With PBE0-D3(BJ)//ωB97X-D3(BJ), we obtain for the reaction FSO3H(g) + e⁻ → HOSFO⁺(g) + O(g) + 2e⁻ (parent molecule: fluorosulfonic acid) (remark: not checked against measurements) a thermodynamic threshold (T = 0 K) of 15.38 eV.

With r2SCAN + defect scattering theory, we obtain for Ti vacancy in TiSi (space group Pnma) (remark: not checked against measurements; only the initial slope, as a whole at.% may add far less) an orientationally averaged specific residual resistivity (dilute limit) of 115 μΩ cm per at.%, a residual resistivity increase per at.% of defects along [100], dilute limit of 124 μΩ cm per at.%, a b-axis residual resistivity per atomic percent in the dilute limit of 112 μΩ cm per at.% and a specific residual resistivity along the c axis (dilute limit) of 109 μΩ cm per at.%.

Calculations on the etch step *AlF2 + *F → AlF3(g) (the Al is an adatom, and takes F from the terrace) on RuAl(110) with 4.0 F per nm² on its terrace (1.00 nm² cell) with RPBE//r2SCAN+rVV10 (remark: not checked against measurements; its electronic state is in doubt; r2SCAN+rVV10's magnetism here may be an artefact) yield a reaction energy including product desorption of 0.36 eV, a reaction energy with the adsorbed products as the final state of -0.36 eV, a product desorption energy of 0.72 eV, a ΔEr to the lowest-energy adsorbed product found of -0.50 eV and a negative of the adsorption energy of the gaseous product in its most stable adsorbed form found of 0.86 eV.

With rev-vdW-DF2//r2SCAN+rVV10, we obtain for the etch reaction LaF3(s) + 2 PMe3(g) → LaF3(PMe3)2(g) of crystalline LaF3 (space group P-3c1) (remark: only r2SCAN+rVV10 has a lab check's verdict) an overall reaction energy, normalised to the number of atoms removed of 2.48 eV.

Calculations on the etch step (*O)2Si(OH)2 + HI(g) → (*O)2SiI(OH) + H2O(g) (HI replacing OH) on α-quartz SiO2(0001) with 9.7 geminal OH groups per nm² (lateral cell area of 1.44 nm²) with rev-vdW-DF2//r2SCAN+rVV10 (remark: not checked against measurements) yield a reactant adsorption energy before reaction (negative means binding) of -0.20 eV, an energy of reaction between the separated reactants and the separated products of 0.72 eV, a reaction energy to the adsorbed products, referenced to the separated reactants, excluding desorption of 0.19 eV and a product desorption energy of 0.52 eV.

With B3LYP-D4/C-PCM, we obtain for the second transition state in the aqueous cleavage of the Si-O bond of Si(CH3)(OH)2-OSiH3 (a cluster model of a low-k organosilicate) by water (helped by H2PO4⁻) (3 further explicit waters, etchant at 1 mol/L, associative path; at this point: Si-O breaks and H transfer) a Si–O distance to the leaving group of 1.922 Å and a magnitude of the imaginary wavenumber of 611 cm^-1.

Calculations on a C atom (in C12H14Hf; bonded to 3 C and Hf; C-C 1.41 to 1.49 Å, C-Hf 2.62 Å) of the adsorbed product of the step O-H* + O-Hf(MeCp)2(OMe)* → (O)2Hf(MeCp)2* + MeOH (earlier: Hf(MeCp)2Me(OMe) binds at O-H and loses Me as CH4) on OH-terminated m-HfO2(-111) (terminal OH: 2.3 nm⁻², bridging OH: 2.3 nm⁻²) (coverage = 0.76/nm2) with r2SCAN ΔSCF on r2SCAN+rVV10 geometries (remark: not checked against measurements; the product may have lower forms) yield a core-level C 1s binding-energy shift (relative to C bonded to 3 C and Hf in gaseous Hf(MeCp)2Me(OMe)) of -0.14 eV, an initial-state part of the C 1s shift (relative to C bonded to 3 C and Hf in gaseous Hf(MeCp)2Me(OMe)) of 0.77 eV and a final-state (screening) part of the C 1s shift (relative to C bonded to 3 C and Hf in gaseous Hf(MeCp)2Me(OMe)) of -0.91 eV.

Calculations on an O vacancy in amorphous In-Ga-Zn oxide (In:Ga:Zn = 5:1:3) (168-atom sample no. 5, Fermi level at the conduction band minimum, against ½O2) with HSE06 (relaxed in HSE06) (remark: a learned potential made the glass; not checked against measurements) yield an E_f + Em (lowest formation energy, long-range migration barrier), q = +2 of 2.94 eV.

With ωB97M-V//ωB97X-D3(BJ), we obtain for the gas-phase dissociation HNEtMe → NHEt + CH3 (parent molecule: ethylmethylamine) (remark: not checked against measurements) a ΔE_diss(0 K) of 3.42 eV.

With detailed balance with unit sticking on optB88-vdW//rev-vdW-DF2, we obtain for SiI2(ads) on hex. MoSi2(10-11) (Si-term.) (remark: the same calculation in rev-vdW-DF2 missed its lab check on binding energies; the surface itself rearranges) a log10 of the rate constant for desorption in s⁻¹ at 200 °C of -9.8, a log10 of the rate constant for desorption in s⁻¹ at 300 °C of -5.1 and a log10 of the rate constant for desorption in s⁻¹ at 400 °C of -1.8.

With a collision-limit estimate on PBE0-D3(BJ) with Lindemann falloff, we obtain for the gas-phase reaction Al(C2H5)Br2 → AlBr2 + C2H5 (remark: not checked against measurements) a log10 of the upper limit to the rate constant in s⁻¹ at 300 °C in 100 Pa of N2 of -8.4.

Calculations on the reaction HfI4 → HfI3* + I* on bare Pt(111) (1.07 nm² cell) with r2SCAN+rVV10 (remark: this method missed its lab check on barriers; its electronic state is in doubt) yield an activation energy Ea referenced to the adsorbed state of 0.11 eV and a TS energy relative to separated reactants of -4.28 eV.

Calculations on one I-for-Si substitution 5.3 Å deep in ZrSi2(021) with Si termination (axes c < a < b) with rev-vdW-DF2 (remark: this method missed its lab check on pure metals) yield an incorporation energy of I in place of Si (I supplied by gaseous HI minus ½ H2, displaced atom going to crystalline Si) of 1.88 eV.

With optB88-vdW//r2SCAN+rVV10, we obtain for tricarbonyl(trimethylenemethane)ruthenium adsorbed on a full inhibitor layer of acetylacetone (enol) (bound by Hacac + OH* → C5H7O2* + H2O; 3.1 per nm²) on a-Ta2O5 slab with 4.7 surface OH per nm² (lateral cell area: 1.27 nm²) (remark: not checked against measurements; one patch of a glass that a learned potential made; the slab has a lower form) a molecular ΔE_ads (negative for binding) of -0.89 eV.

With PBE0-D3(BJ)/SMD//B3LYP-D4, we obtain for Ge-Ge bond cleavage in GeF3-GeH3 (a cluster model of germanium) by HF2⁻ in aqueous solution (1 M etchant, 3 more waters treated explicitly, associative channel) (remark: this method missed its lab check; B3LYP-D4 and ωB97M-V disagree, so the saddle may be misplaced; ωB97M-V's barriers for Ge and SiGe are far above those from measured etch rates) a Gibbs energy of activation at 25 °C taken as the largest increase from the reactants or any preceding minimum of 134.0 kJ mol⁻¹ and a common logarithm of the transition-state theory (TST) rate per bond per second in 1 molar etchant at 25 °C of -10.7.

With HSE06, we obtain for an adatom of Pt on free-standing monolayer 2H-WSe2 (remark: such sites, shapes and spins missed their lab check) a Pt height above the top atomic layer in charge state 0 of 1.22 Å, an atomic charge of Pt by Bader partitioning, total charge 0 of -0.20 e, a total spin magnetization for charge state -1 of 1 μB, a nearest-neighbor distance of the Pt atom (to Se) in the -1 charge state of 2.42 Å, a Pt height above the top atomic layer in charge state -1 of 1.38 Å and an atomic charge of Pt by Bader partitioning, total charge -1 of -0.42 e.